| Formula | Space group | Theory | Remark | Formation enthalpy [eV per atom] |
|---|---|---|---|---|
| Si4 Ti3 Zr2 | P2_1/c | HSE06 | doubtful: it includes the strain energy of another functional's geometry | -1.0 |